DFT results

When Li2AgP [P63/mmc] is calculated with GGA-PBEsol, the lattice constant a is 4.279 Å, the lattice constant c is 7.615 Å, the density is 4.200 g/cm³, the mean distance to the nearest neighbour is 2.495 Å and the shortest distance between two atoms is 2.471 Å.
We ran DFT-LDA on PtAgIrAu3 [P4mm] and found that its volume is 15.8 Å³/atom.
We ran GGA-PBE on a (11-20) slab of WTiC2 [P-6m2] (5.4 Å film) (remark: doubtful: it includes the strain energy of another functional's geometry) and found that its surface energy is 2.18 J/m2.
We ran GGA-PBE on MgSiO3 (magnesium metasilicate) [R32] and found that its density is 3.736 g/cm³, its mean distance to the nearest neighbour is 1.856 Å, its lattice constant a is 4.895 Å, its lattice constant c is 12.90 Å and its mean distance from Si to its 6 nearest neighbours is 1.834 Å. In experiments on MgSiO3 (phase not stated), the density is 3.16 g/cm³.
When a neutral In interstitial in InGa4AlP6 [P1] (24-atom cell) is calculated with GGA-PBEsol, the largest shift of a host atom is 2.461 Å.
We ran TPSS on Al substituting for Si in Ti3Co3GeSi2 [P31m] (1 in 6) (remark: doubtful: the average over energy may be far from the value at the Fermi level itself, and can even change the other way) and found that its density of states within about 0.4 eV of the Fermi level is 0.689 states/eV per atom.
We ran GGA-PBE on a (001) slab of rock-salt scandium monoantimonide [Fm-3m] (17.7 Å film) and found that its density of states within about 0.2 eV of the Fermi level is 0.157 states/eV per atom.
We ran SCAN on Ga2Al2As3P [Pm] (remark: doubtful: it includes the strain energy of another functional's geometry) and found that its formation energy is -0.52 eV/atom.
We ran DFT-LDA on HfZrN2 [P-6m2] and found that its density of states within about 0.4 eV of the Fermi level is 0.255 states/eV per atom.
When a (111) slab of cubic argentous oxide [Pn-3m] (8.1 Å film) is calculated with PET-OMat-S (machine-learned potential), the surface energy is 0.47 J/m2.
We ran PET-OMAD-S (machine-learned potential) on the neutral V(Cu) defect in Cu2TlTe2 [I4/mmm] (25-atom cell, from the pure elements) and found that its formation energy is 0.54 eV.
When a sheet of Ge2PBr [Pmn21] (2 layers) is calculated with rev-vdW-DF2, the electron affinity is 4.51 eV.
We ran GGA-PBE on a (0001) slab of AgCu3O2 [R-3m] (12.5 Å film) and found that its electron affinity is 4.46 eV.
When a (11-20) slab of hexagonal cadmium(II) telluride (11.5 Å film) is calculated with optB88-vdW, the surface energy is 0.30 J/m2.
We ran GGA-PBE on FeCoB2 [Pmn21] and found that its magnetic moment is 0.29 μB/atom.
We ran SevenNet-0 (machine-learned potential) on a (001) slab of gamma-TaNO (6.4 Å film) and found that its surface energy is 1.05 J/m2.
We ran r²SCAN+D3(BJ) on the Bi(Ta) defect in 1T-tantalum disulphide [P-3m1] (11.1% Bi) (remark: doubtful: the cells may differ in a second way, such as a distortion that only some of them made, so their differences needn't come from the stated change) and found that its density of states within about 0.4 eV of the Fermi level is 0.298 states/eV per atom.
We ran rSCAN on the (110) surface of Ta [Im-3m] (13.9 Å film) (remark: doubtful: it includes the strain energy of another functional's geometry) and found that its surface energy is 2.46 J/m2. In the lab, Ta (bcc, Im-3m) shows a mean surface energy of 2.9 J/m² (best value, extrapolated to 0 K).
We ran GGA-PBEsol on a neutral O interstitial in Cd2HgZn2S5 [R3m] (30-atom cell) and found that its computed widest gap near the Fermi level is 0.525 eV and its computed gap between filled and empty levels is 0.525 eV.
We ran r2SCAN meta-GGA on HfNbGe4 [F222] and found that its density of states within about 0.4 eV of the Fermi level is 0.296 states/eV per atom.
When a (11-20) slab of InGa2AsSb2 [P3m1] (4.4 Å film) is calculated with GGA-PBE, the surface energy is 0.29 J/m2.
We ran AM05 on Nb8C7N [P-3m1] (remark: doubtful: it includes the strain energy of another functional's geometry) and found that its formation energy is -0.66 eV/atom.
When a (010) slab of TiTaCoAl3 [Amm2] (7.3 Å film) is calculated with DFT-LDA (remark: doubtful: it includes the strain energy of another functional's geometry), the surface energy is 2.24 J/m2.
When a (100) slab of rutile germanium oxide (8.9 Å film) is calculated with GGA-PBEsol, the mean distance to the nearest neighbour is 1.854 Å, the distance between the film's outermost nuclei is 8.588 Å and the shortest distance between two atoms is 1.822 Å.
When a (010) slab of ordered In0.25Ga0.5Al0.25P [Cm] (7.9 Å film) is calculated with PBE+D3(BJ) (remark: doubtful: it includes the strain energy of another functional's geometry), the surface energy is 0.95 J/m2.
When the (11-20) surface of YScAlN3 [P3m1] (6.4 Å film) is calculated with GGA-PBE, the computed smallest direct gap is 1.692 eV.
When the neutral V(Sb) defect in NbFeSb (niobium iron antimonide) [F-43m] (24-atom cell, from the pure elements) is calculated with PET-OMat-S (machine-learned potential), the formation energy is 4.95 eV.
When a two-dimensional structure of hexagonal H2CdO2 (2 layers) is calculated with PBEsol+D3(BJ) (remark: doubtful), the hole mass (harmonic mean over directions) is 1.078 m_e.
We ran PBE+U on the neutral V(Si) defect in TiSi2O6 [C2] (36-atom cell) and found that its net spin moment of the cell is 4 μB and its largest spin moment on one atom is 0.904 μB.
When Ta2Nb2C3 [R3m] is calculated with GGA-PBEsol, the lattice constant a is 3.111 Å and the lattice constant c is 30.48 Å.
When a neutral Si-on-Ge antisite in SiGeO4 [Cmmm] (24-atom cell, from the pure elements) is calculated with DFT-LDA (remark: doubtful: it includes the strain energy of another functional's geometry), the formation energy is -2.73 eV.
We ran HSE03 on a neutral Mn vacancy in a sheet of MnPS3 (30-atom cell) (remark: not the ground state) and found that its net spin moment of the cell is 23 μB and its largest spin moment on one atom is 4.420 μB.